Simulation summary

NaCa3Ag2Sb3 (space group Amm2); HSE06; heat of formation -0.8 eV per atom
CuORb (space group Pnma, orthorhombic); r2SCAN+rVV10; heat of formation -1.1 eV per atom
CrF6Li3 (space group Pna2_1, orthorhombic); PBE0; heat of formation -3.1 eV per atom
CsO2Sc (space group R3m, rhombohedral); PBEsol; heat of formation -2.6 eV per atom
BLiO5Zn3 (space group P1, triclinic); r²SCAN; heat of formation -2.0 eV per atom
CaAu4Zn2 (space group I4/mmm); r2SCAN+rVV10; heat of formation -0.5 eV per atom
HfI2Se2 (space group C2/m, monoclinic); r2SCAN+rVV10; heat of formation -1.0 eV per atom
Ga2S2Te (space group Cc, monoclinic); r2SCAN+rVV10; heat of formation -0.6 eV per atom
LuCuS2 (space group Pnma); HSE06; heat of formation -1.5 eV per atom
AlO4Sb (space group P2_12_12, orthorhombic); HSE06; heat of formation -2.1 eV per atom
Rb2TlSbBr6 (space group Fm-3m); HSE06; heat of formation -1.2 eV per atom
Cs2F4H2Sn (space group C2/m, monoclinic); r2SCAN+rVV10; heat of formation -2.1 eV per atom
As2Hg (space group P-3m1, trigonal); r2SCAN+D4; heat of formation 0.0 eV per atom
H3LiN4W2 (space group R3m, rhombohedral); vdW-DF3-opt2; heat of formation -0.6 eV per atom
Al2LiY (space group F-43m, cubic); r²SCAN; heat of formation -0.2 eV per atom
LaHgI5 (space group Pm); r2SCAN+rVV10; heat of formation -1.1 eV per atom
cubic Li3Sb; r²SCAN; heat of formation -0.7 eV per atom
Cu2MgS2 (space group P-3m1, trigonal); r²SCAN; heat of formation -0.7 eV per atom
wurtzite GaP (space group P6_3mc, hexagonal); r²SCAN; heat of formation -0.5 eV per atom; vs experiment: GaP (zincblende, F-43m): formation enthalpy -100.2 kJ/mol (298 K)
F6GeTl2 (space group R3, rhombohedral); r²SCAN; heat of formation -2.4 eV per atom
As2Br2Ca2Th (space group R-3m, rhombohedral); r2SCAN+rVV10; heat of formation -1.9 eV per atom
AsBrSr2 (space group R-3m, rhombohedral); r²SCAN; heat of formation -1.8 eV per atom
PbGeBr2Cl2 (space group P1); rev-vdW-DF2; heat of formation -0.9 eV per atom
BrCs2I5 (space group P2_1/m, monoclinic); r2SCAN+rVV10; heat of formation -1.0 eV per atom